Calculated properties

Calculations on a shorted capacitor of polar (Pca21) ZrO2 (001) between W(110) electrodes (8 cation planes thick, bcc W strained to fit the film, abrupt single-domain model, polarization counted from cubic fluorite, polarized from bottom to top, with one O moved from the film's outermost layer into the electrode at the bottom interface, one per 80 Å², neutral cell) with PBEsol on r²SCAN+rVV10 geometries (remark: the same calculation in r2SCAN+rVV10 missed its lab check) yield a ΔE for O transfer (film → electrode) of 2.52 eV.

Calculations on an MFM capacitor at V = 0 (film: Pca21 ZrO$_{2}$ (001), both electrodes: Ru (0001)) (8 cation planes thick, hcp Ru strained to fit the film, abrupt single-domain model, polarization counted from cubic fluorite, polarized from bottom to top, with one O moved from the film's outermost layer into the electrode at the top interface, one per 80 Å², neutral cell) with r²SCAN+rVV10 (remark: this method missed its lab check; the electrode is strained by up to 5.5%; includes a slide or shear of the stack) yield a ΔE for O transfer (film → electrode) of 4.19 eV.

Calculations on an MFM capacitor of o-phase (Pca21) Hf$_{0.5}$Zr$_{0.5}$O$_{2}$ (001) with its ZrN(001) top and bottom electrodes shorted (8 cation planes thick, ordered alloy, rock-salt ZrN strained to fit the film, abrupt single-domain model, polarization counted from cubic fluorite, polarized from bottom to top, with one O moved from the film's outermost layer into the electrode at the bottom interface, one per 53 Å², neutral cell) with LDA on r²SCAN+rVV10 geometries (remark: the same calculation in r2SCAN+rVV10 missed its lab check; the defect may be spread over several sites; includes a slide or shear of the stack; includes the electrode's rearranging) yield a ΔE for O transfer (film → electrode) of 3.20 eV.